{"compound": "TiMo2Si2C5", "space_group": "R3m, No. 160", "system": "biaxially strained by +1% in the (0001) plane", "method": "r²SCAN", "remark": "without LO-TO splitting", "top zone-centre optical mode [cm⁻¹]": 783}
{"compound": "Ca4As2HI", "space_group": "R-3m", "method": "r²SCAN", "calculated direct band gap [eV]": 2.150}
{"compound": "intermetallic Cu3Sn", "space_group": "P6_3/mmc, No. 194", "system": "sheared by +2.25% between the [1-100] and [11-20] axes", "method": "PET-OMAD-S (machine-learned potential)", "lowest optical-branch frequency at the BZ center (negative for an imaginary mode) [cm⁻¹]": 90.01}
{"compound": "ordered Hf0.5Ti0.5Nb3", "space_group": "Cmmm, No. 65", "method": "MACE-MPA-0 (machine-learned potential)", "lowest optical-branch frequency at the BZ center (negative for an imaginary mode) [cm⁻¹]": 66.35}